At the sX-LDA level, an aluminum atom occupying a silicon lattice site (9-fold site) in LaPd$_{6}$Si$_{4}$ in P$\bar{6}$m2, No. 187 (substitution level 1/12) shows a density of states within about 0.4 eV of the Fermi level of 0.387 states/eV per atom.
According to HSE12s, ordered SrCuSi$_{1.75}$Ge$_{0.25}$ in Cm, No. 8 (remark: doubtful: it includes the strain energy of another functional's geometry) has an energy of mixing from SrCuSi2 and SrCuGe2 in the Cmcm structure of 2.596 meV/atom.
According to DFT-r2SCAN, ScZrAuZn in P4mm, No. 99 has a density of states within about 0.4 eV of the Fermi level of 0.795 states/eV per atom.
At the DFT-PBEsol level, the (010) facet of TiRu$_{6}$Si$_{5}$ in Cmmm, No. 65 (thickness t = 6.2 Å) shows a work function of 4.97 eV.